K2SiAs2 (space group Ibam), Al substituting for Si, 1 in 10; DFT (r2SCAN); lattice constant a: 7.031 Å; lattice constant b: 13.33 Å; lattice constant c: 6.350 Å; mean distance from the doped site to its 4 nearest neighbours: 2.481 Å; change in volume per atom: 0.424 %
inverse spinel nickel ferrite (space group Imma, orthorhombic), cobalt dopant on a nickel site, 1-in-4 replacement; DFT (r2SCAN); lattice constant a: 5.945 Å; lattice constant b: 5.901 Å; lattice constant c: 8.300 Å; mean distance from the doped site to its 6 nearest neighbours: 1.927 Å; change in volume per atom: -1.310 %